| Compound | Symmetry | Case | Theory | Result |
|---|---|---|---|---|
| PtNiAgAl3 | P3m1 | - | PET-OMat-S (machine-learned potential) | G_VRH 41.38 GPa; Young's modulus (Voigt–Reuss–Hill average) 111.4 GPa; C11 153.7 GPa; C12 96.39 GPa; C13 93.92 GPa; C33 218.7 GPa |
| MoPt2-type WPt2 | - | Y incorporated on the Pt sublattice (Y_Pt), site fraction 1/18 | SCAN+rVV10 | density of states within about 0.4 eV of the Fermi energy 0.558 states/eV per atom |
| Na3Ba3As2Bi | - | (10-10) film, about 7 Å thick (on the ordered crystal's own axes), with Ca for the outermost Ba | PBEsol | average nearest-neighbor distance ⟨dNN⟩ 2.987 Å; z_max − z_min of the atomic positions 5.258 Å; separation between a replacement atom and the closest atom in the rest of the thin film 2.860 Å |
| Ca2CdSb2 | Pnma | (010) slab, 4.6 Å thick layer | HISS+SOC | calculated direct gap Eg,dir 1.458 eV |
| KAgCO3 | Ibca | N incorporated on the O sublattice (N_O) (4-fold site), site fraction 1/12 | r2SCAN+D3(BJ)-ATM | energy of substitution 3.9 eV |
| C49 TiSi2 | Cmcm | Mo substituting for Ti, 10% Mo | HSE06 | density of states within about 0.4 eV of the Fermi energy 0.254 states/eV per atom |
| Nb2V3Fe | P63/mmc | (10-10) surface, 8.6 Å film | PBEsol | E_surf 2.9 J m-2 |
| V2MoCr | Fm-3m | - | MACE-MPA-0 (machine-learned potential) | incompressibility 246 GPa |